First-principles data

Q: What does r2SCAN meta-GGA give for RbCd4P2As in R-3m (+0.5% biaxial strain in the (0001) plane)?
A: The out-of-plane strain ε$_⊥$ for the (0001) orientation is -0.358 %.

Q: What does r2SCAN meta-GGA give for Mg$_2$Hg$_3$Se$_3$Te$_2$ in R3m (-1.5% biaxial strain in the (0001) plane)?
A: The out-of-plane strain ε$_⊥$ for the (0001) orientation is 1.298 %.

Task: estimate the GGA-PBEsol result for GaAl2BP4 in P3m1 (+0.5% biaxial strain in the (0001) plane).
Answer: out-of-plane strain ε$_⊥$ for the (0001) orientation -0.199 %

Task: estimate the HSE06 hybrid DFT result for CaVZnF$_6$ in P312 (+2.4% biaxial strain in the (0001) plane).
Answer: out-of-plane strain ε$_⊥$ for the (0001) orientation -3.556 %

Q: What does r2SCAN meta-GGA give for Hf2GeN in P63/mmc (+2.4% biaxial strain in the (0001) plane)?
A: The out-of-plane strain ε$_⊥$ for the (0001) orientation is -2.364 %.

Q: What does r2SCAN meta-GGA give for SnGe in R-3m (+1% biaxial strain in the (0001) plane)?
A: The out-of-plane strain ε$_⊥$ for the (0001) orientation is -0.512 %.

Q: What does r2SCAN+rVV10 give for Mo4S3SeTe4 in P3m1 (+0.8% biaxial strain in the (0001) plane)?
A: The out-of-plane strain ε$_⊥$ for the (0001) orientation is -0.393 %.

Q: What does r2SCAN meta-GGA give for potassium phosphide in P6$_3$/mmc (+1.2% biaxial strain in the (0001) plane)?
A: The out-of-plane strain ε$_⊥$ for the (0001) orientation is -0.334 %.

Task: estimate the r2SCAN+D3(BJ) result for PtTe in R-3m (-1.6% biaxial strain in the (0001) plane).
Answer: out-of-plane strain ε$_⊥$ for the (0001) orientation 2.176 %

Q: What does r2SCAN+D3(BJ) give for 1T-hafnium diselenide (-2.4% biaxial strain in the (0001) plane)?
A: The out-of-plane strain ε$_⊥$ for the (0001) orientation is 0.983 %.

Q: What does HSE06 hybrid DFT give for GaAl$_3$BAs$_5$ in R3m (+0.75% biaxial strain in the (0001) plane)?
A: The out-of-plane strain ε$_⊥$ for the (0001) orientation is -0.334 %.

Task: estimate the r2SCAN meta-GGA result for PdPt$_2$Bi$_2$ in R-3m (+2% biaxial strain in the (0001) plane).
Answer: out-of-plane strain ε$_⊥$ for the (0001) orientation -2.188 %